When ZrS2 (phase not stated) is measured, the density is 3.87 g/cm³ (hexagonal). When the zirconium sulfide ZrS2 [R-3m, #166] is calculated with rVV10, the density ρ is 3.696 g/cc, the mean distance to the closest neighbouring atom is 2.588 Å, the unit-cell parameter a is 3.705 Å, the lattice parameter c is 52.84 Å and the ⟨d_NN⟩ (Zr site, 6-fold coordination) is 2.588 Å. When Zn4S2SeTe [P4mm, #99] is calculated with r2SCAN meta-GGA, the density ρ is 5.532 g/cc, the mean distance to the closest neighbouring atom is 2.429 Å, the unit-cell parameter a is 3.596 Å, the lattice parameter c is 12.36 Å and the ⟨d_NN⟩ (Zn site, 6-fold coordination) is 2.747 Å. We ran r2SCAN meta-GGA on the sodium copper selenide NaCu3Se2 [P-3m1, #164] and found that its density ρ is 4.561 g/cc, its mean distance to the closest neighbouring atom is 2.452 Å, its unit-cell parameter a is 5.053 Å and its ⟨d_NN⟩ (Na site, 6-fold coordination) is 3.183 Å. We ran r2SCAN meta-GGA on the strontium barium silicide SrBaSi [P4_2/mmc, #131] and found that its density ρ is 3.497 g/cc, its mean distance to the closest neighbouring atom is 3.392 Å, its unit-cell parameter a is 5.554 Å, its lattice parameter c is 7.789 Å and its ⟨d_NN⟩ (Ba site, 4-fold coordination) is 3.392 Å. We ran r2SCAN meta-GGA on TiAgInSn intermetallic [Pmmm, #47] and found that its density ρ is 8.260 g/cc, its mean distance to the closest neighbouring atom is 2.949 Å, its unit-cell parameter a is 4.040 Å, its b-axis length is 4.297 Å, its lattice parameter c is 4.508 Å and its ⟨d_NN⟩ (Ti site, 12-fold coordination) is 3.030 Å. We ran DFT (PBEsol) on the tantalum phosphide TaP4 [C2/c, #15] and found that its density ρ is 5.982 g/cc, its mean distance to the closest neighbouring atom is 2.263 Å, its unit-cell parameter a is 5.360 Å, its b-axis length is 11.39 Å, its lattice parameter c is 5.923 Å and its β angle of the conventional unit cell is 110.6 °. When InSiP [R3m] is calculated with r2SCAN meta-GGA, the density ρ is 4.062 g/cc, the mean distance to the closest neighbouring atom is 2.422 Å, the unit-cell parameter a is 4.038 Å, the lattice parameter c is 30.21 Å and the ⟨d_NN⟩ (In site, 4-fold coordination) is 2.537 Å. When RbKBaSrBr6 [R3] is calculated with r2SCAN meta-GGA, the density ρ is 3.288 g/cc, the mean distance to the closest neighbouring atom is 3.130 Å, the unit-cell parameter a is 8.294 Å, the lattice parameter c is 21.08 Å and the ⟨d_NN⟩ (Br site, 4-fold coordination) is 3.275 Å. We ran r2SCAN meta-GGA on ScZn3InO6 [R3m] and found that its density ρ is 5.467 g/cc, its mean distance to the closest neighbouring atom is 1.990 Å, its unit-cell parameter a is 3.384 Å, its lattice parameter c is 41.53 Å and its ⟨d_NN⟩ (In site, 5-fold coordination) is 2.051 Å. When Li4H2O2BrCl [Pm, #6] is calculated with r2SCAN meta-GGA, the density ρ is 2.434 g/cc, the mean distance to the closest neighbouring atom is 1.688 Å, the unit-cell parameter a is 5.822 Å, the b-axis length is 3.299 Å, the lattice parameter c is 6.558 Å and the β angle of the conventional unit cell is 106.4 °. We ran r2SCAN meta-GGA on Mn5Fe3 intermetallic [R32, #155] (remark: doubtful) and found that its density ρ is 7.073 g/cc, its mean distance to the closest neighbouring atom is 2.417 Å, its unit-cell parameter a is 6.644 Å, its lattice parameter c is 8.148 Å, its avg. distance from Mn to its 12 NNs is 2.674 Å and its avg. distance from Fe to its 12 NNs is 2.700 Å. When CdGaSbTe [R3m] is calculated with DFT (PBEsol), the density ρ is 5.733 g/cc, the mean distance to the closest neighbouring atom is 2.694 Å, the unit-cell parameter a is 4.422 Å, the lattice parameter c is 22.14 Å and the ⟨d_NN⟩ (Te site, 4-fold coordination) is 2.762 Å.